Computed values

β-RuP4 [P-1], (001) surface, 11.7 Å film by PET-MAD-S 1.6 (machine-learned potential) → surface energy per unit area 1.48 J m⁻²
Bi₂O₂Se(100) [I4/mmm], film thickness 3.9 Å by DFT-LDA → E_vac − E_VBM 5.16 eV [experiment: Bi2O2Se (I4/mmm): ionisation energy = 5.1 eV (n-type, valence band level)]
TaWSSe₃ [P3m1], neutral Ta_{W}, relative to the pure elements, supercell of 24 atoms by PET-OMAD-S (machine-learned potential) (remark: doubtful: it includes the strain energy of another functional's geometry) → E_f -1.08 eV
FeBC(10-10) [P6₃mc], film thickness 4.7 Å by DFT (PBE) (remark: doubtful: the cells may differ in a second way, such as a distortion that only some of them made, so their differences needn't come from the stated change) → WF 4.68 eV
B2 FeRh(110), film thickness 12.8 Å by DFT (PBE) → ⟨d_NN⟩ 2.572 Å, film thickness measured between the outermost atomic centers 10.74 Å, shortest nearest-neighbor distance 2.507 Å
CdI₂, Tl_{Cd} in a sheet, 1/12 substitution by DFT (PBE) → substitution energy E_sub 0.93 eV
TiCoNiSi₆ [P3m1], Ru_{Co}, 1/4 substitution by PW91 (remark: doubtful: it includes the strain energy of another functional's geometry) → substitution energy E_sub 0.83 eV
D022 NbAl₃ [I4/mmm], Pb_{Al} (site 2 of 2), 1/27 substitution by rev-vdW-DF2 (remark: doubtful: the average over energy may be far from the value at the Fermi level itself, and can even change the other way) → N(E) within ~0.4 eV of E_F 0.166 states/eV per atom
MgZnSe₂ [P4/mmm], As_{Se} (next to 4 Mg and 2 Zn), 1/16 substitution by revPBE → N(E) within ~0.4 eV of E_F 0.203 states/eV per atom
TiTaNbAl₉ [Fmm2], Cd_{Al} (next to 8 Al, 1 Nb, 1 Ta and 2 Ti), 1/27 substitution by DFT (PBE) → N(E) within ~0.4 eV of E_F 0.307 states/eV per atom
Ta3CN2 [R32] by DFT-LDA → N(E) within ~0.4 eV of E_F 0.398 states/eV per atom, highest zone-center phonon frequency of the computed cell 672.3 cm-1, ΔH_mix relative to TaN (P-6m2) and TaC (P-6m2) -35.07 meV/atom
LiH [R-3m], under -2.4% of biaxial strain in the (111) plane by r2SCAN meta-GGA → calculated maximum bandgap in the neighbourhood of the Fermi energy 3.621 eV, calculated energy gap between occupied and unoccupied states 3.621 eV
BN [Fmm2], isolated sheet, thickness of 2 layers by rev-vdW-DF2 → cleaving energy 0.37 J m⁻²
TiPtSi₂(010) [Pmc2₁], film thickness 4.7 Å by r2SCAN meta-GGA → WF 4.79 eV
half-Heusler TaRuSb, neutral V_{Sb}, relative to the pure elements, supercell of 24 atoms by SevenNet-l3i5 (machine-learned potential) → E_f 2.48 eV
L11 NiCu(11-20), film thickness 4.9 Å by r2SCAN meta-GGA (remark: doubtful: it includes the strain energy of another functional's geometry) → surface energy per unit area 2.21 J m⁻²